orthorhombic Ca$_2$MgAsSb [Cmc2$_1$, no. 36] by GGA-PBEsol (remark: without LO-TO splitting) → highest phonon wavenumber at q = 0 (without LO–TO splitting) 279 1/cm